Calculated properties

Compound	Space group	System	Functional	Remark	Magnetic moment [Bohr magnetons per atom]
rhombohedral CuAgF$_6$	R$\bar{3}$	+2.4% (11$\bar{2}$0) biaxial strain, out-of-plane dimension fixed	AM05	doubtful: a missing or small moment may come from starting with too little spin, or none	0.00
monoclinic Ni$_2$CrIn$_3$O$_6$	C2/m	-	r2SCAN+rVV10	-	0.42